First-principles data

| formula | space group | system | theory | remark | result |
|---|---|---|---|---|---|
| Cu2HgSnTe4 | I-42m | Co substituting for Hg, 1 in 4 | HSE | doubtful: it includes the strain energy of another functional's geometry | ΔE_sub -0.28 eV |
| Cu2 In1 S1 Se2 | Cc, #9 | (010)-oriented surface, 11.7 Å slab | HSE12s | - | workfunction 6.13 eV |
| Cd2 Se4 Sn1 | I-42m, #121 | antimony at the selenium position, on 1 of 20 sublattice sites | HSE | - | ΔE_sub 1.89 eV |
| Al1 Au5 Mg1 | P4/mmm, #123 | - | HSE | - | DOS near EF (about ±0.4 eV) 0.252 states/eV per atom |
| Ga1 Ti2 | Cmcm, #63 | (001)-oriented surface, 11.3 Å slab | GGA-PBEsol | - | γ_surf 2.02 J/m^2 |
| Bi2Sb4SeTe8 | Cm | sheet, 1 layer | HSE06+D3 | doubtful | conduction band minimum below the vacuum level 4.17 eV |
| MoNCl3 | P-1 | neutral Cl vacancy (site 4 of 6), 40-atom cell | HSE | doubtful: the result may have an error that comes from the set-up or the analysis | largest on-site spin moment 0.381 μ_B |
| Al1 In2 N7 Sc4 | C2/m, #12 | - | r²SCAN | - | calculated widest DOS gap near the Fermi level EF 1.359 eV; calculated electronic gap between occupied and empty levels 1.359 eV |